Simulation summary

When a surface Hf atom (bonded to 6 O, and to F of the adsorbate; 3.1 Å below the adsorbate-free surface's top heavy atom) beside reacted ClF3 (split into ClF (with no bond to the surface) and 2 × F (on Hf)) on a-HfO2 functionalized with OH at 6.7 groups/nm² (coverage 0.84 per nm²) is calculated with r2SCAN ΔSCF on r2SCAN+rVV10 geometries (remark: its lab check passed, but had no case like this; one small patch, and a learned potential made the glass; other products may be lower; less sure for a transition metal in a compound), the Hf 4f7/2 binding energy shift relative to the substrate peak is 0.28 eV, the initial-state contribution to the Hf 4f7/2 core-level shift relative to the substrate peak is 0.13 eV and the final-state (screening) contribution to the Hf 4f7/2 binding energy shift from the substrate line is 0.15 eV.